First-principles data

* β-Si<sub>3</sub>N<sub>4</sub> (0001) surface with NH<sub>2</sub> and NH densities of 6.0 and 6.0 nm⁻², respectively, reaction N-InMe2* + NH3 + NH3 → N-InMe(NH2)* + CH4 + NH3 (co-reactant's ligand exchange; following N-H* + InMe3 → N-InMe2* + CH4; the grafted In is bonded to one N and two NH2 of the surface), 1.50 nm² cell: r²SCAN+rVV10 length of the new In-N bond in the product 2.14 Å
* clean GaN(000-1)-2×2 with Ga adatoms, reaction In(CH3)3(g) → In(CH3)2* + CH3* (dissociative adsorption; In(CH3)2 goes to the N rest atom and CH3 to the Ga adatom) at an adatom and the nearest rest atom (bare Ga and bare N), 1.05 nm² cell: r²SCAN+rVV10 length of the new In-N bond in the product 2.12 Å, length of the new C-Ga bond in the product 1.95 Å